With r2SCAN+rVV10, we obtain for alpha-BaZn<sub>2</sub>As<sub>2</sub> (Pnma, No. 62) a formation enthalpy of -0.85 eV per atom.
Calculations on monoclinic Li<sub>4</sub>Ba<sub>3</sub>Si<sub>2</sub>N<sub>6</sub> (C2/m, No. 12) with r2SCAN+rVV10 yield a ρ<sub>calc</sub> of 4.84 g/cm^3, an energy above the convex hull of competing phases of 14 meV atom⁻¹ and a crystal binding energy relative to isolated atoms of 4.46 eV per atom.
With r²SCAN, we obtain for monoclinic Cs<sub>3</sub>Ni<sub>2</sub>Se<sub>4</sub> (P2<sub>1</sub>/m, No. 11) a B<sub>0</sub> of 20 GPa.
Calculations on cubic TiSnF<sub>6</sub> (P-43m, No. 215) with r²SCAN yield a formation enthalpy of -3.18 eV per atom.
With r2SCAN0, we obtain for monoclinic Ca<sub>2</sub>Zr<sub>3</sub>O<sub>8</sub> (C2/m, No. 12) a computed minimum direct energy gap of 6.72 eV, a ρ<sub>calc</sub> of 4.35 g/cm^3 and an energy above the convex hull of competing phases of 64 meV atom⁻¹.
Calculations on MnCo2Zn (Fm-3m) with r²SCAN yield a largest atom-resolved magnetic moment of 3.22 μB, a saturation magnetic polarisation J<sub>s</sub> of 0.00 T, a magnitude of the spin polarization at the Fermi level of 0.00 % and an energy of the lowest non-ferromagnetic order relative to the ferromagnetic state of -15.6 meV per magnetic atom.
With r2SCAN+rVV10, we obtain for orthorhombic PbSe(010) surface (Cmcm, No. 63) (remark: the crystal distorts in a learned potential) an electron affinity (semilocal DFT) of 3.53 eV and an ionization potential (semilocal DFT) of 4.62 eV. Experimentally, PbSe (Fm-3m) has an electron affinity of 4.2 eV.
Calculations on trigonal AgTi<sub>3</sub>Se<sub>6</sub>(10-12) surface (P-31m, No. 162) with r²SCAN yield a work function φ of 5.33 eV.
Calculations on AlIrCl6 (C2) with HSE06 yield a computed minimum direct energy gap of 3.80 eV and a computed band gap in the presence of spin-orbit coupling of 3.72 eV.
With r²SCAN, we obtain for hexagonal MnCr<sub>2</sub>N<sub>3</sub> (P6<sub>3</sub>22, No. 182) a V/N of 9.0 Å³/atom.
Calculations on monoclinic SrAlSiN<sub>3</sub> (Cc, No. 9) with r2SCAN+rVV10 yield a B<sub>0</sub> of 174 GPa.
Calculations on monoclinic Y<sub>4</sub>MnFe<sub>7</sub>O<sub>20</sub> (P2, No. 3) with r2SCAN+U yield a computed band gap of 0.00 eV.